Fe2Cr3O12 (P2_1/c, monoclinic)
functional: hybrid DFT (HSE06)
remark: not the ground state
magnetization M: 0.59 Bohr magnetons per atom

La4O3 (I4/mmm, tetragonal)
functional: DFT (PBEsol)
average volume per atom: 19.2 Å³/atom